Within optB88-vdW//rev-vdW-DF2, the reaction Rh(acac)(cod)* + O* → Rh(acac)* + cyclo[CH(O)CH2CH2CHCHCH2CH2CH]* on Rh(211) (acac: acetylacetonate, cod: 1,5-cyclooctadiene) (remark: the same calculation in rev-vdW-DF2 missed its lab check; the saddle is only one stage's, and another may be higher; a much lower path may exist; DFT didn't follow the whole path) is found to have a reaction barrier referenced to the separately adsorbed reactants of 2.94 eV.
the step in which adsorbed C2H5 and adsorbed O react to give adsorbed CH3CH and adsorbed OH on Mo(110) was studied in optB88-vdW//rev-vdW-DF2 (remark: the same calculation in rev-vdW-DF2 missed its lab check), where its reaction barrier referenced to the separately adsorbed reactants equals 1.40 eV.
Within RPBE//rev-vdW-DF2, the conversion of Pt(CH3)* + H* to Pt* + CH4* on the Si termination of PtSi(011) (cell axes b < a < c) (remark: the saddle is only one stage's, and another may be higher; DFT didn't follow the whole path) is found to have a reaction barrier referenced to the separately adsorbed reactants of 0.90 eV.
cyclo[CH(O)CHCHCHCH]_ad + O_ad → cyclo[CCHCH(O)CHCH]_ad + OH_ad on the (10-11) surface of Ru was studied in RPBE//rev-vdW-DF2, where its reaction barrier referenced to the separately adsorbed reactants equals 1.67 eV.
the reaction NH* + O* → OH* + N* on Al/Sc-terminated Al3Sc(111) was studied in rev-vdW-DF2 (remark: this method missed its lab check), where its reaction barrier referenced to the separately adsorbed reactants equals 1.67 eV.
the step in which adsorbed CH3 and adsorbed O react to give adsorbed CH2 and adsorbed OH on Ir(111) was studied in RPBE//rev-vdW-DF2, where its reaction barrier referenced to the separately adsorbed reactants equals 1.45 eV.
Within RPBE//rev-vdW-DF2, cyclo[CH2CH2CHCHCH2CHCHCH]_ad + O_ad → cyclo[CH2CHCHCH2CHCHCHCH]_ad + OH_ad on the (111) surface of Cu is found to have a reaction barrier referenced to the separately adsorbed reactants of 0.81 eV.
the reaction AlH(CH3)2Cl* + Ti(CH3)Cl2* → Al(CH3)2Cl* + TiH(CH3)Cl2* on Al-terminated Al3Ti(110) was studied in RPBE//rev-vdW-DF2 (remark: the program warned about an electronic state; only an estimate, as no saddle converged), where its reaction barrier referenced to the separately adsorbed reactants equals 1.22 eV.
Within r2SCAN+rVV10//rev-vdW-DF2, the step in which adsorbed CH3CH(CH)NC(CH3)O and adsorbed O react to give adsorbed CH3CH(C)NC(CH3)O and adsorbed OH on Co(0001) (remark: the same calculation in rev-vdW-DF2 missed its lab check; its magnetic state may differ from rev-vdW-DF2's) is found to have a reaction barrier referenced to the separately adsorbed reactants of 1.40 eV.